Relaxed structures from a DFT study of interstitial Ti at the 90° Shockley partial in Si (Fd-3m)

They can include metastable forms and reference structures, such as a clean host or a free molecule. Learned potentials proposed many of the starting structures, and made any amorphous part.

The defect in the dipole's cell (Si576Ti, net moment 2 μB), relaxed in r2SCAN:
577
Lattice="18.8433 -18.9121 -0.0004 21.0148 18.9121 -0.0003 0 0 15.3992" pbc="T T T"
Si 16.463 -12.987 0.041
Si 23.087 -12.99 0.044
Si 18.677 -12.201 0.037
Si 25.258 -12.155 0.037
Si 11.936 -9.841 0.027
Si 9.705 -5.789 0.045
Si 30.773 3.408 0.003
Si 30.735 5.808 0.036
Si 32.963 6.675 0.037
Si 26.258 9.05 0.004
Si 28.496 9.855 0.03
Si 15.164 12.181 0.034
Si 21.754 12.211 0.038
Si 17.341 13.004 0.039
Si 23.97 12.997 0.047
Si 21.012 -16.152 0.098
Si 16.57 -15.347 0.081
Si 7.475 -6.657 0.05
Si 9.695 -3.372 0.067
Si 31.75 -2.788 0.115
Si 5.068 -2.749 0.107
Si 35.377 2.756 0.08
Si 8.649 2.899 0.128
Si 4.345 3.569 0.1
Si 17.244 15.356 0.088
Si 23.872 15.357 0.09
Si 19.422 16.163 0.095
Si 37.962 -0.391 0.18
Si 2.487 0.403 0.189
Si 35.709 0.402 0.229
Si 4.743 -0.393 0.258
Si 31.293 -0.46 0.4
Si 9.091 0.62 0.532
Si 11.36 0.63 1.425
Si 28.967 -0.72 1.549
Si 15.739 -0.395 1.693
Si 24.627 0.397 1.712
Si 26.399 -3.603 1.826
Si 13.146 -3.473 1.824
Si 19.891 -3.543 1.831
Si 28.628 -2.986 1.831
Si 15.446 -2.741 1.82
Si 22.124 -2.74 1.825
Si 22.379 -0.389 1.767
Si 18 0.396 1.758
Ti 29.561 1.626 1.751
Si 18.282 2.746 1.818
Si 24.956 2.731 1.827
Si 11.777 2.912 1.784
Si 27.252 3.463 1.821
Si 13.991 3.599 1.804
Si 20.518 3.55 1.831
Si 14.054 5.938 1.844
Si 15.296 -9.836 1.926
Si 21.944 -9.848 1.919
Si 28.521 -9.793 1.868
Si 17.527 -9.054 1.916
Si 24.139 -9.043 1.911
Si 30.737 -6.78 1.864
Si 17.556 -6.692 1.876
Si 24.152 -6.702 1.873
Si 13.084 -5.854 1.878
Si 19.787 -5.902 1.87
Si 26.356 -5.938 1.855
Si 27.35 5.849 1.887
Si 20.63 5.909 1.869
Si 29.601 6.625 1.948
Si 16.258 6.709 1.866
Si 22.863 6.7 1.878
Si 9.688 6.803 1.862
Si 16.279 9.055 1.906
Si 22.898 9.063 1.918
Si 11.905 9.815 1.867
Si 25.13 9.846 1.93
Si 18.477 9.857 1.916
Si 17.701 -16.143 2.016
Si 19.897 -15.35 2.015
Si 13.097 -13.004 1.971
Si 19.789 -12.995 1.968
Si 15.326 -12.206 1.961
Si 21.985 -12.201 1.962
Si 10.816 -9.027 1.954
Si 10.827 -6.622 1.958
Si 6.319 -5.888 1.98
Si 32.906 -5.948 1.953
Si 32.837 -3.608 2.011
Si 6.246 -3.515 2.019
Si 34.987 -2.761 2.02
Si 8.466 -2.649 2.028
Si 32.019 2.663 2.03
Si 5.442 2.769 2.035
Si 34.223 3.541 1.997
Si 7.57 3.662 2.04
Si 7.51 5.994 1.968
Si 29.612 9.03 1.954
Si 18.44 12.211 1.958
Si 25.107 12.217 1.967
Si 20.639 13.004 1.968
Si 20.535 15.36 2.013
Si 22.733 16.151 2.022
Si 1.417 -0.4 2.107
Si 39.025 0.409 2.101
Si 34.631 -0.417 2.169
Si 5.809 0.422 2.207
Si 32.343 0.306 2.338
Si 8.088 -0.311 2.391
Si 12.373 -0.303 3.42
Si 27.871 0.281 3.527
Si 25.633 -0.405 3.641
Si 14.665 0.407 3.593
Si 25.394 -2.755 3.743
Si 12.024 -2.646 3.74
Si 19.068 -0.399 3.693
Si 21.318 0.408 3.702
Si 14.996 2.751 3.72
Si 17.218 3.542 3.746
Si 10.775 3.761 3.735
Si 18.637 -9.845 3.847
Si 25.224 -9.827 3.84
Si 14.167 -9.052 3.847
Si 20.85 -9.053 3.839
Si 27.42 -9.052 3.797
Si 14.195 -6.67 3.807
Si 20.875 -6.696 3.8
Si 27.419 -6.733 3.783
Si 29.642 -6.07 3.788
Si 16.449 -5.904 3.796
Si 23.087 -5.895 3.794
Si 29.656 -3.769 3.782
Si 16.546 -3.54 3.752
Si 23.178 -3.542 3.757
Si 18.806 -2.752 3.753
Si 28.317 2.627 3.806
Si 21.601 2.758 3.754
Si 23.864 3.546 3.756
Si 17.323 5.9 3.786
Si 23.97 5.908 3.798
Si 10.781 6.066 3.774
Si 13 6.744 3.773
Si 19.538 6.701 3.798
Si 26.226 6.672 3.809
Si 13.002 9.065 3.794
Si 19.57 9.06 3.836
Si 26.257 9.054 3.849
Si 15.195 9.851 3.831
Si 21.786 9.851 3.847
Si 21.012 -16.153 3.948
Si 16.561 -15.35 3.933
Si 16.458 -12.99 3.893
Si 23.085 -12.993 3.894
Si 18.673 -12.204 3.887
Si 25.257 -12.159 3.888
Si 11.927 -9.855 3.879
Si 7.476 -6.658 3.899
Si 9.706 -5.789 3.895
Si 9.696 -3.372 3.917
Si 35.365 2.754 3.949
Si 30.73 3.361 3.914
Si 4.344 3.567 3.95
Si 30.711 5.782 3.878
Si 32.946 6.655 3.893
Si 28.496 9.854 3.879
Si 15.16 12.189 3.874
Si 21.754 12.211 3.887
Si 17.34 13.005 3.888
Si 23.97 12.997 3.897
Si 17.24 15.356 3.94
Si 23.872 15.357 3.94
Si 19.417 16.162 3.944
Si 31.77 -2.869 3.964
Si 5.069 -2.749 3.956
Si 37.945 -0.392 4.027
Si 2.487 0.402 4.039
Si 8.65 2.899 3.977
Si 4.743 -0.393 4.108
Si 35.682 0.398 4.082
Si 31.296 -0.589 4.328
Si 9.093 0.62 4.381
Si 29.037 -0.618 5.302
Si 11.361 0.631 5.275
Si 15.737 -0.395 5.545
Si 22.372 -0.389 5.634
Si 17.997 0.397 5.612
Si 24.618 0.405 5.592
Si 11.777 2.913 5.634
Si 28.521 -9.797 5.719
Si 30.74 -6.794 5.722
Si 17.554 -6.694 5.727
Si 24.158 -6.697 5.722
Si 13.084 -5.854 5.728
Si 19.785 -5.903 5.721
Si 26.364 -5.928 5.703
Si 26.42 -3.591 5.669
Si 13.146 -3.473 5.674
Si 19.888 -3.545 5.684
Si 28.634 -2.901 5.662
Si 15.445 -2.741 5.671
Si 22.121 -2.74 5.68
Si 18.281 2.747 5.669
Si 24.954 2.747 5.68
Si 27.25 3.506 5.721
Si 13.991 3.599 5.653
Si 20.517 3.551 5.682
Si 14.053 5.938 5.694
Si 20.629 5.91 5.719
Si 27.338 5.881 5.738
Si 16.258 6.712 5.714
Si 22.863 6.7 5.728
Si 9.688 6.799 5.712
Si 11.906 9.805 5.721
Si 13.092 -13.021 5.823
Si 19.789 -12.995 5.818
Si 15.319 -12.212 5.811
Si 21.986 -12.2 5.812
Si 15.293 -9.841 5.776
Si 21.946 -9.846 5.769
Si 17.524 -9.057 5.767
Si 10.816 -9.026 5.805
Si 24.141 -9.04 5.761
Si 10.827 -6.621 5.808
Si 32.913 -5.97 5.811
Si 6.319 -5.889 5.829
Si 7.51 5.993 5.819
Si 29.602 6.623 5.801
Si 29.613 9.03 5.803
Si 16.278 9.057 5.752
Si 22.898 9.063 5.767
Si 25.131 9.845 5.779
Si 18.477 9.857 5.766
Si 18.439 12.211 5.808
Si 25.107 12.216 5.816
Si 20.638 13.003 5.817
Si 17.7 -16.144 5.866
Si 19.897 -15.35 5.864
Si 32.852 -3.637 5.878
Si 6.247 -3.516 5.868
Si 34.987 -2.76 5.876
Si 8.467 -2.649 5.877
Si 39.018 0.408 5.946
Si 31.968 2.638 5.865
Si 5.443 2.768 5.884
Si 34.183 3.52 5.858
Si 7.571 3.661 5.89
Si 20.534 15.359 5.862
Si 22.732 16.151 5.871
Si 1.413 -0.401 5.954
Si 34.614 -0.415 6.031
Si 5.813 0.421 6.055
Si 8.091 -0.311 6.239
Si 32.324 0.299 6.204
Si 12.371 -0.303 7.271
Si 28.044 0.305 7.303
Si 14.664 0.408 7.444
Si 19.065 -0.398 7.549
Si 25.744 -0.398 7.464
Si 27.422 -9.049 7.646
Si 20.881 -6.691 7.65
Si 27.423 -6.729 7.631
Si 29.643 -6.053 7.632
Si 16.449 -5.902 7.647
Si 23.095 -5.888 7.643
Si 29.647 -3.749 7.602
Si 16.546 -3.539 7.603
Si 23.195 -3.532 7.605
Si 18.805 -2.751 7.605
Si 25.417 -2.741 7.586
Si 12.023 -2.646 7.59
Si 21.314 0.41 7.562
Si 28.407 2.646 7.602
Si 14.995 2.752 7.571
Si 21.601 2.76 7.606
Si 17.216 3.545 7.596
Si 23.863 3.55 7.613
Si 10.775 3.76 7.585
Si 17.322 5.903 7.636
Si 10.781 6.065 7.625
Si 13 6.741 7.626
Si 19.538 6.701 7.648
Si 13.003 9.061 7.648
Si 16.459 -12.99 7.741
Si 23.087 -12.992 7.743
Si 18.674 -12.202 7.736
Si 25.258 -12.157 7.737
Si 11.931 -9.85 7.728
Si 18.639 -9.842 7.696
Si 25.226 -9.824 7.69
Si 14.169 -9.049 7.697
Si 20.853 -9.049 7.689
Si 7.476 -6.658 7.749
Si 14.196 -6.668 7.658
Si 9.705 -5.788 7.745
Si 30.723 5.792 7.738
Si 23.968 5.912 7.651
Si 26.221 6.681 7.669
Si 32.953 6.663 7.744
Si 19.57 9.059 7.686
Si 26.255 9.06 7.703
Si 15.198 9.842 7.685
Si 21.786 9.851 7.697
Si 28.496 9.855 7.728
Si 15.167 12.176 7.731
Si 21.754 12.211 7.736
Si 17.342 13.004 7.739
Si 23.97 12.996 7.746
Si 21.015 -16.152 7.795
Si 16.562 -15.349 7.782
Si 9.695 -3.372 7.766
Si 31.775 -2.884 7.822
Si 5.069 -2.75 7.805
Si 35.366 2.756 7.793
Si 8.649 2.898 7.827
Si 30.737 3.376 7.752
Si 4.346 3.568 7.798
Si 17.244 15.356 7.792
Si 23.873 15.356 7.788
Si 19.421 16.162 7.795
Si 37.949 -0.393 7.876
Si 2.492 0.403 7.881
Si 35.688 0.4 7.931
Si 4.746 -0.393 7.954
Si 31.332 -0.606 8.217
Si 9.091 0.62 8.231
Si 11.358 0.631 9.125
Si 29.072 -0.616 9.158
Si 15.736 -0.394 9.396
Si 24.682 0.401 9.419
Si 26.433 -3.583 9.516
Si 13.145 -3.473 9.524
Si 19.897 -3.54 9.532
Si 28.649 -2.897 9.502
Si 15.445 -2.74 9.521
Si 22.133 -2.735 9.526
Si 22.414 -0.386 9.469
Si 17.995 0.398 9.465
Si 18.28 2.748 9.518
Si 24.974 2.746 9.526
Si 11.776 2.912 9.485
Si 27.276 3.479 9.529
Si 13.99 3.599 9.505
Si 20.516 3.552 9.533
Si 14.054 5.937 9.546
Si 15.297 -9.837 9.626
Si 21.949 -9.843 9.618
Si 28.521 -9.794 9.569
Si 17.528 -9.053 9.616
Si 24.144 -9.035 9.61
Si 30.738 -6.782 9.568
Si 17.558 -6.69 9.576
Si 24.164 -6.692 9.571
Si 13.084 -5.854 9.578
Si 19.791 -5.899 9.57
Si 26.37 -5.921 9.551
Si 20.628 5.911 9.57
Si 27.343 5.86 9.583
Si 16.258 6.711 9.567
Si 22.862 6.701 9.581
Si 9.688 6.801 9.562
Si 16.279 9.056 9.607
Si 22.897 9.064 9.618
Si 11.904 9.813 9.57
Si 25.129 9.849 9.631
Si 18.478 9.855 9.616
Si 17.709 -16.141 9.711
Si 19.903 -15.347 9.711
Si 13.098 -13.015 9.672
Si 19.792 -12.992 9.666
Si 15.324 -12.207 9.661
Si 21.989 -12.197 9.661
Si 10.816 -9.025 9.654
Si 10.827 -6.62 9.658
Si 32.918 -5.976 9.663
Si 6.319 -5.887 9.679
Si 32.86 -3.646 9.733
Si 6.246 -3.515 9.718
Si 34.992 -2.757 9.727
Si 8.466 -2.649 9.727
Si 31.972 2.657 9.71
Si 5.442 2.768 9.734
Si 34.191 3.526 9.704
Si 7.57 3.662 9.74
Si 7.51 5.994 9.669
Si 29.601 6.628 9.652
Si 29.612 9.033 9.654
Si 18.441 12.209 9.658
Si 25.106 12.219 9.667
Si 20.64 13.002 9.667
Si 20.538 15.358 9.711
Si 22.735 16.15 9.72
Si 1.426 -0.4 9.797
Si 39.04 0.412 9.784
Si 34.634 -0.408 9.886
Si 5.809 0.421 9.906
Si 8.088 -0.311 10.09
Si 32.353 0.321 10.07
Si 12.369 -0.303 11.12
Si 28.073 0.3 11.174
Si 25.768 -0.396 11.32
Si 14.661 0.408 11.294
Si 25.425 -2.737 11.433
Si 12.022 -2.645 11.44
Si 19.081 -0.398 11.392
Si 21.34 0.407 11.4
Si 28.42 2.647 11.434
Si 14.995 2.751 11.421
Si 17.216 3.544 11.446
Si 10.774 3.761 11.436
Si 18.643 -9.839 11.545
Si 25.228 -9.821 11.539
Si 14.172 -9.046 11.546
Si 20.857 -9.046 11.538
Si 27.424 -9.043 11.496
Si 14.198 -6.665 11.507
Si 20.885 -6.687 11.499
Si 27.427 -6.722 11.481
Si 29.645 -6.041 11.482
Si 16.452 -5.9 11.495
Si 23.099 -5.884 11.491
Si 29.655 -3.734 11.452
Si 16.549 -3.537 11.452
Si 23.202 -3.527 11.454
Si 18.81 -2.749 11.453
Si 21.604 2.758 11.452
Si 23.866 3.545 11.454
Si 17.322 5.901 11.487
Si 23.971 5.909 11.5
Si 10.781 6.066 11.475
Si 12.999 6.745 11.475
Si 19.537 6.702 11.499
Si 26.227 6.676 11.51
Si 13.002 9.066 11.496
Si 19.57 9.06 11.537
Si 15.197 9.846 11.539
Si 21.786 9.852 11.548
Si 21.014 -16.152 11.646
Si 16.575 -15.344 11.627
Si 16.467 -12.985 11.59
Si 23.087 -12.99 11.593
Si 18.68 -12.198 11.585
Si 25.258 -12.155 11.587
Si 11.933 -9.846 11.577
Si 7.475 -6.656 11.599
Si 9.705 -5.787 11.594
Si 9.694 -3.371 11.616
Si 35.385 2.764 11.633
Si 30.749 3.387 11.601
Si 4.346 3.569 11.648
Si 30.728 5.799 11.586
Si 32.958 6.668 11.591
Si 26.256 9.057 11.55
Si 28.496 9.857 11.578
Si 15.165 12.182 11.589
Si 21.754 12.212 11.588
Si 17.344 13.003 11.589
Si 23.97 12.997 11.598
Si 17.247 15.353 11.641
Si 23.873 15.357 11.64
Si 19.424 16.161 11.643
Si 31.787 -2.875 11.671
Si 5.069 -2.749 11.656
Si 37.981 -0.39 11.713
Si 2.487 0.403 11.735
Si 8.649 2.899 11.678
Si 4.743 -0.393 11.806
Si 35.741 0.414 11.761
Si 31.369 -0.593 12.071
Si 9.09 0.62 12.082
Si 29.111 -0.601 13.045
Si 11.357 0.63 12.975
Si 15.738 -0.394 13.241
Si 22.419 -0.389 13.32
Si 17.999 0.397 13.306
Si 24.689 0.392 13.273
Si 11.776 2.912 13.335
Si 27.25 3.493 13.327
Si 28.522 -9.792 13.418
Si 30.739 -6.776 13.418
Si 17.56 -6.689 13.425
Si 24.166 -6.689 13.421
Si 13.084 -5.853 13.427
Si 19.792 -5.899 13.419
Si 26.371 -5.915 13.401
Si 26.435 -3.575 13.367
Si 13.146 -3.472 13.373
Si 19.898 -3.54 13.381
Si 28.649 -2.882 13.351
Si 15.446 -2.74 13.369
Si 22.135 -2.737 13.376
Si 18.282 2.747 13.367
Si 24.959 2.738 13.376
Si 13.99 3.599 13.354
Si 20.519 3.551 13.38
Si 14.053 5.938 13.394
Si 20.63 5.91 13.419
Si 27.346 5.872 13.434
Si 16.258 6.71 13.417
Si 22.865 6.699 13.429
Si 9.688 6.803 13.412
Si 11.905 9.818 13.419
Si 13.108 -13.008 13.518
Si 19.792 -12.992 13.517
Si 15.331 -12.202 13.509
Si 21.988 -12.196 13.512
Si 15.3 -9.833 13.475
Si 21.95 -9.841 13.468
Si 17.53 -9.051 13.465
Si 10.817 -9.022 13.503
Si 24.145 -9.033 13.459
Si 10.827 -6.619 13.507
Si 32.913 -5.955 13.52
Si 6.319 -5.888 13.53
Si 32.01 2.658 13.533
Si 34.212 3.536 13.541
Si 7.51 5.995 13.518
Si 29.607 6.632 13.5
Si 29.613 9.036 13.503
Si 16.279 9.055 13.457
Si 22.898 9.063 13.468
Si 25.132 9.842 13.482
Si 18.477 9.856 13.466
Si 18.441 12.209 13.509
Si 25.108 12.215 13.517
Si 20.639 13.004 13.518
Si 17.707 -16.141 13.562
Si 19.901 -15.348 13.563
Si 32.848 -3.619 13.6
Si 6.245 -3.515 13.569
Si 34.993 -2.755 13.57
Si 8.466 -2.649 13.578
Si 39.029 0.411 13.645
Si 5.442 2.769 13.585
Si 7.569 3.663 13.59
Si 20.537 15.36 13.562
Si 22.734 16.152 13.571
Si 1.42 -0.399 13.655
Si 34.693 -0.399 13.697
Si 5.808 0.422 13.757
Si 8.087 -0.311 13.94
Si 32.452 0.344 13.878
Si 12.372 -0.303 14.969
Si 28.056 0.29 15.029
Si 14.665 0.407 15.142
Si 19.072 -0.399 15.236
Si 25.75 -0.397 15.196
Si 21.324 0.408 15.24
Si 28.381 2.698 15.226
Si 27.424 -9.042 15.345
Si 20.882 -6.69 15.349
Si 27.425 -6.72 15.33
Si 29.644 -6.037 15.331
Si 16.452 -5.9 15.345
Si 23.095 -5.888 15.342
Si 29.656 -3.729 15.293
Si 16.548 -3.538 15.3
Si 23.198 -3.532 15.306
Si 18.808 -2.75 15.3
Si 25.419 -2.74 15.287
Si 12.023 -2.646 15.29
Si 14.996 2.751 15.27
Si 21.603 2.758 15.302
Si 17.218 3.543 15.295
Si 23.866 3.546 15.307
Si 10.774 3.761 15.285
Si 17.323 5.9 15.336
Si 23.971 5.907 15.349
Si 10.78 6.066 15.324
Si 12.999 6.744 15.324
Si 19.538 6.701 15.348
Si 13.002 9.065 15.344
Si 18.64 -9.841 15.395
Si 25.228 -9.821 15.389
Si 14.174 -9.043 15.395
Si 20.854 -9.048 15.388
Si 14.199 -6.664 15.356
Si 26.228 6.666 15.367
Si 19.57 9.059 15.387
Si 15.197 9.846 15.386
Si 21.786 9.851 15.397
